Calculations on Al on Zn's site next to interstitial F in InGaZnO4 (P2/m) (Ga and Zn ordered in rows, charge 0, atom: Al with 5 O at 1.79 to 2.15 Å and 1 F at 1.83 Å, part of the defect) with HSE06 ΔSCF on r2SCAN geometries (remark: such values missed their lab check, which had only other elements) yield an Al 2p XPS chemical shift vs. Al on the Ga site (q = 0) of -0.15 eV.

Calculations on a free-standing (101) film of 6 cation layers cut from rutile (P42/mnm) TiO2 (2×1 cell, with 2 HCl taken up on each face per 50 Å² cell) with one-shot HSE06 on r2SCAN+rVV10 orbitals and geometries (remark: not checked against measurements; sensitive to the arrangement of H) yield a shift in bulk-based ionization potential from the bare-slab value (averaged over both surfaces) of 1.13 eV.

With CCSD(T)//PBE0-D3(BJ), we obtain for the gas-phase reaction Si(vinyl)Cl3 → SiCl3 + vinyl (remark: not checked against measurements) a bond-breaking enthalpy at 298 K of 420.8 kJ/mol.

With r2SCAN-D4//ωB97X-D3(BJ), we obtain for the ionizing collision of an electron with a free N₂O molecule producing NO + N⁺ + 2e (parent molecule: nitrous oxide) a minimum energy thermochemically required for the reaction at 0 K of 19.93 eV.

Calculations on H₂ adsorption on hydroxylated hexagonal La₂O₃(0001), OH coverage 10.0 nm⁻² (molecular adsorbate, areal density 0.83 nm⁻²) with r2SCAN+rVV10 (remark: one of several forms of this termination; the surface is metastable, as it has a lower form) yield a net atoms-in-molecules (Bader) charge on the adsorbate of -0.01 e and an adsorbate-induced shift of the vacuum level of 0.01 eV.

With transition-state theory on r2SCAN+rVV10, we obtain for the reaction N-H* + Ru(EtCp)(NC4H4) → N-Ru(EtCp)* + pyrrole (Ru(EtCp)(NC4H4) = (ethylcyclopentadienyl)(pyrrolyl)ruthenium) on AlN(0001) with 0.75 ML NH₂ + 0.25 ML NH₃ on the surface Al atoms (surface cell area 1.00 nm², p = 10 Pa) (remark: this method missed its lab check on sticking probabilities; a higher saddle may lie on the way; other bonds change too; the polar slab has an unscreened field) a log10(r_net / s⁻¹) per site at 150 °C, competing reactions neglected of -17.7, a log10(r_net / s⁻¹) per site at 250 °C, competing reactions neglected of -14.4, a log10(r_net / s⁻¹) per site at 350 °C, competing reactions neglected of -12.1 and a log10(r_net / s⁻¹) per site at 450 °C, competing reactions neglected of -10.4.

With transition-state theory with Eckart tunneling on r2SCAN-D4//ωB97X-D3(BJ) (ωB97X-V for some structures), we obtain for the gas-phase reaction MoOF4 + HOSiH2OSiH2OH → Mo(OSiH2OSiH2OH)(OH)F4 (second reactant: a molecular model of a pair of neighbouring silanols; surface modeled: silica) (remark: not checked against measurements; a proton relay through the neighboring OH wasn't searched, and can be far lower) a log₁₀ of the rate coefficient in cm³ molecule⁻¹ s⁻¹ at 100 °C in the high-pressure limit of -23.1, a log₁₀ of the rate coefficient in cm³ molecule⁻¹ s⁻¹ at 200 °C in the high-pressure limit of -21.6, a log₁₀ of the rate coefficient in cm³ molecule⁻¹ s⁻¹ at 300 °C in the high-pressure limit of -20.6 and a log₁₀ of the rate coefficient in cm³ molecule⁻¹ s⁻¹ at 400 °C in the high-pressure limit of -19.8.

Calculations on a 3-atom W cluster on the bare m-HfO₂(1̄11) surface (lowest-energy geometry found, no chemical reaction with the support) with PBEsol (remark: the same calculation in r2SCAN+rVV10 missed its lab check; rests on an intact structure that is metastable against reacting with the surface; the flat form isn't level) yield a cluster binding energy per atom vs. separated adatoms on the surface (positive = bound) of 2.59 eV, a binding energy of one atom to the rest of the adsorbed cluster, relative to an isolated adatom (positive if bound) of 3.96 eV, an E/atom above the bulk metal of 3.74 eV and an average binding energy per atom of the supported cluster, free-atom reference (positive = bound) of 5.40 eV.

Calculations on the reaction SiCl₂(NH₂)(g) + e⁻ → SiCl₂(g) + NH₂⁻(g) with PBE0-D3(BJ)//ωB97X-D3(BJ) (remark: not checked against measurements) yield a minimum energy thermochemically required for the reaction at 0 K of 2.29 eV.

Calculations on wurtzite-structure AlN with 25% of its cation sites occupied by Sc (unstressed, one Al₃₆Sc₁₂N₄₈ SQS, uniform polarity inversion across the flat-layer hexagonal state) with PBEsol yield a ½ΔP on switching, c-axis component of 115.6 μC/cm2.

Calculations on interstitial F at the coincidence interface of C54 TiSi2(001) with Ru(0001) (1 solute atom per 0.79 nm², 1:3 surface cell match, 29.9° rotation, Ru strained by 2% and 1.4%, a < b < c setting) with RPBE (remark: the same calculation in r2SCAN missed its lab check; an idealized interface, with no sites tried inside the Ru; the conductor would break within itself first) yield a Rice-Wang change in cleavage work per impurity atom (negative when embrittling), impurity left on the Ru side of the cleaved interface of -2.62 eV.

Calculations on Ru(CH₃)(CO)(ads) → Ru(CO)(ads) + CH₃(ads) on Ru(0001) with harmonic transition-state theory on rev-vdW-DF2 (remark: this method missed its lab check on barriers) yield a log10 of the forward rate coefficient in s⁻¹ at 200 °C of 7.3, a log10 of the forward rate coefficient in s⁻¹ at 300 °C of 8.2, a log10 of the forward rate coefficient in s⁻¹ at 400 °C of 8.8 and a log10 of the reverse rate constant in s⁻¹ at 300 °C, per site at unit coverages of 8.8.